Simulation summary

Li2HgSiSe4 (I-42m)
functional: HSE06
atomic volume: 24 Å³/atom

Y5Ge3 (#193), K-for-Y substitution (K_Y) (8-fold site), 1 in every 20 substituted
functional: PBEsol
N(E) within ~0.4 eV of EF: 0.580 states/eV per atom